Computed values

Ga<sub>2</sub>AlN<sub>3</sub> (gallium aluminum nitride) (P3m1, #156) (at p = 6 GPa) was studied in GLLB-SC, where its hole mass (harmonic mean over directions) equals 0.745 m_e.
Within PBE, ordered Hf<sub>0.5</sub>Ti<sub>0.5</sub>O<sub>2</sub> (P-4m2, #115) (remark: doubtful) is found to have a hole mass (harmonic mean over directions) of 1.233 m_e.
LaLuO3 (P3m1) was studied in PBEsol, where its hole mass (harmonic mean over directions) equals 1.095 m_e.
LiScAs2O7 (C2) (-2.4% uniaxial strain along [100]) was studied in PBEsol (remark: doubtful), where its hole mass (harmonic mean over directions) equals 1.671 m_e.
Within PBEsol, macedonite (lead titanate) (biaxially strained by +1% in the (001) plane) is found to have a hole mass (harmonic mean over directions) of 0.473 m_e.
Within LDA, Mg3Cd3SeTe5 (P3m1) is found to have a hole mass (harmonic mean over directions) of 0.250 m_e.
Within PBEsol, Sr<sub>2</sub>GaSbO<sub>6</sub> (P4/mbm, #127) is found to have a hole mass (harmonic mean over directions) of 1.338 m_e and an energy relative to the I4/m order of 17.86 meV/atom.
Within LDA, ordered Sr<sub>0.5</sub>Ca<sub>0.5</sub>O (R-3m, #166) (remark: doubtful: the differences between the cells may be largely numerical noise or rounding) is found to have a hole mass (harmonic mean over directions) of 0.810 m_e.
Within LDA, h-BN (P63/mmc) (remark: doubtful) is found to have a hole mass (harmonic mean over directions) of 0.959 m_e.
Within PBEsol, LiLaW<sub>2</sub>S<sub>8</sub> (lithium lanthanum tungsten sulfide) (I-4, #82) is found to have a hole mass (harmonic mean over directions) of 1.304 m_e.
Within WC, Mg<sub>5</sub>ZnS<sub>6</sub> (magnesium zinc sulfide) (C2/m, #12) (-1% strain applied along the [100] axis) (remark: doubtful) is found to have a hole mass (harmonic mean over directions) of 0.532 m_e.
Hf2SSe3 (P3m1) (+2.4% uniaxial strain along [11-20]) was studied in LDA (remark: doubtful: the gap is so narrow that the bands may be inverted), where its hole mass (harmonic mean over directions) equals 0.234 m_e.
Within rev-vdW-DF2, Al<sub>2</sub>B<sub>2</sub>N<sub>3</sub>As (Pmm2, #25) (at p = 6 GPa) is found to have a hole mass (harmonic mean over directions) of 0.326 m_e.
Within GLLB-SC, indium phosphide is found to have a hole mass (harmonic mean over directions) of 0.157 m_e. In experiments on it, the hole mass is 0.4 m_e (sphalerite).
Within PBE, BeS (P42/mnm) is found to have a hole mass (harmonic mean over directions) of 0.620 m_e.
Within LDA (VWN), ScYN<sub>2</sub> (scandium yttrium nitride) (P3m1, #156) is found to have a hole mass (harmonic mean over directions) of 0.436 m_e.